Within DFT (LDA), a neutral S monovacancy in a sheet of zirconium disulphide (cell size N_atoms = 36) is found to have a thickness t measured between outermost atomic centres of 3.109 Å, an average outward displacement of the defect's nearest neighbors of 0.385 Å and a largest displacement of a host atom of 0.386 Å.
Within DFT-r2SCAN, Mo substituting for Zr in AuBe5-type Ni₅Zr in No. 216 (site fraction 1/4) (remark: doubtful: it includes the strain energy of another functional's geometry) is found to have a substitution energy E_sub of 2.03 eV.